Simulation summary

InBNSb [R3m], C$_{\mathrm{N}}$, 1 of 7 replaced
functional: PBE
remark: doubtful: it includes the strain energy of another functional's geometry
substitution energy: 1.38 eV

B$_6$P$_5$N [P31m]
functional: MACE-MPA-0 (machine-learned potential)
bulk modulus B: 155 GPa

PbSnSeTe [P4/nmm], (100)-oriented surface, slab thickness = 4.4 Å
functional: LAK
remark: doubtful: it includes the strain energy of another functional's geometry
surface energy σ: 0.13 J/m2

ZrHfSc$_2$Y$_2$O$_{10}$ [Cm]
functional: PBE
hole conductivity effective mass (directional harmonic mean): 1.768 mₑ
enthalpy of mixing ΔH$_{mix}$ from the Amm2 end members Y$_4$HfZrO$_{10}$ and Sc$_4$HfZrO$_{10}$: 14.54 meV per atom

Al$_3$Ga$_3$PAs$_5$ [P3m1], Ge$_{\mathrm{As}}$ (site 5 of 5), 1 of 20 replaced
functional: LDA
remark: doubtful: the moment doesn't fit the electron count, so bands are partly filled on this k-mesh
total magnetization of the cell: 0.555 Bohr magnetons
largest on-site spin moment: 0.080 Bohr magnetons

chalcopyrite MgSiP2 [I-42d], neutral Mg vacancy, 32-atom cell
functional: PBE
remark: doubtful: the moment doesn't fit the electron count, so bands are partly filled on this k-mesh
total magnetization of the cell: 1.183 Bohr magnetons
largest on-site spin moment: 0.117 Bohr magnetons

Al$_4$As$_3$P [P$\bar{4}$3m]
functional: LDA
signed birefringence (n$_ε$ − n$_ω$): 0.000

fcc gold
functional: PBE
electronic DOS in a window of about ±0.4 eV centered on the Fermi energy: 0.312 states/eV per atom
Hill shear modulus: 18.60 GPa
VRH Young's modulus: 53.44 GPa
elastic stiffness coefficient c$_{11}$: 155.0 GPa
elastic stiffness coefficient c$_{12}$: 133.0 GPa
elastic stiffness coefficient c$_{44}$: 26.44 GPa
measured: shear modulus 28 GPa (fcc, polycrystal), Young's modulus 80 GPa, C11 186 GPa (fcc), C12 157 GPa (fcc), C44 42 GPa (fcc, 298 K)

sodium lutetium sulfide [R$\bar{3}$m], (11$\bar{2}$0)-oriented surface, slab thickness = 5.8 Å
functional: PBE
E$_{vac}$ − E$_{VBM}$: 4.27 eV

AuAlTe2 [R3m]
functional: revPBE+D3(BJ)
calculated VBM–CBM gap: 0.00 eV

Ga3NAs2 [P3m1]
functional: PET-OMAD-S (machine-learned potential)
atomic volume: 18.7 Å³/atom

GaInTe$_2$ [P$\bar{6}$m2]
functional: MACE-MPA-0+D3(BJ) (machine-learned potential)
Hill shear modulus: 11.98 GPa
VRH Young's modulus: 30.49 GPa
elastic stiffness coefficient c$_{11}$: 54.13 GPa
elastic stiffness coefficient c$_{12}$: 21.35 GPa
elastic stiffness coefficient c$_{13}$: 8.17 GPa
elastic stiffness coefficient c$_{33}$: 30.27 GPa

IrRuO$_4$ [Cmmm], Cl$_{\mathrm{O}}$ (next to 2 Ir and 1 Ru), -1.5% biaxial strain in the (100) plane ({110} in the parent tetragonal cell), 1/16 doping
functional: SevenNet-l3i5 (machine-learned potential)
substitution energy: 1.78 eV

MgAgAs-type PtTiGe, (110)-oriented surface, slab thickness = 12.5 Å
functional: rSCAN
E$_{vac}$ − E$_{VBM}$: 4.47 eV

Ti$_2$ZrHfO$_8$ [C222]
functional: PBE
atomic volume: 13.1 Å³/atom

LuReNiAl [F-43m]
functional: vdW-DF
electronic DOS in a window of about ±0.2 eV centered on the Fermi energy: 0.786 states/eV per atom
mean Fermi velocity ⟨v$_F$⟩: 4.060 10⁵ m/s

TaCu$_3$SeS$_3$ [R3m]
functional: r2SCAN
ΔE$_f$: -0.71 eV/atom

D019 GaFe$_3$, Al$_{\mathrm{Ga}}$, 1 of 6 replaced
functional: PBEsol
electronic DOS in a window of about ±0.4 eV centered on the Fermi energy: 0.786 states/eV per atom
spin polarization near E$_F$: -10.84 %
total magnetization of the cell: 38.07 Bohr magnetons
largest on-site spin moment: 2.144 Bohr magnetons

W$_2$MoO$_9$ [Cmmm]
functional: PBE+U
Hill shear modulus: 109.1 GPa
VRH Young's modulus: 269.7 GPa
Poisson's ratio (Hill): 0.236
polycrystalline P-wave velocity: 7.586 km/s
isotropic aggregate V$_S$: 4.458 km/s
Debye characteristic temperature from elastic data: 592.4 K

Ni2Cu3 [Immm], (001) surface, 18.6 Å film
functional: PBEsol
remark: doubtful
electronic DOS in a window of about ±0.2 eV centered on the Fermi energy: 0.836 states/eV per atom

zinc-blende InSb [F-43m], (110) surface, 9.1 Å film
functional: LDA
EA: 4.07 eV
measured: electron affinity 4.59 eV (single crystal, (110) face, photoelectric threshold minus gap)

thorium digermanide, (001) thin film, roughly 10 angstroms thick
functional: PBEsol
a: 4.117 angstrom
cell length b: 16.76 angstrom
mean nearest-neighbor separation: 2.730 angstrom
geometric thickness (center to center of the outermost atoms): 8.086 angstrom

NiGaS2BrCl, sheet
functional: r2SCAN
remark: doubtful
spin polarization near E$_F$: 33.94 %

WMoO$_6$ [P4mm], P$_{\mathrm{O}}$ (next to 1 W), biaxial ε$_∥$ = +1.5% on (001), 16.7% P
functional: LDA
total magnetization of the cell: 1.075 Bohr magnetons
largest on-site spin moment: 0.407 Bohr magnetons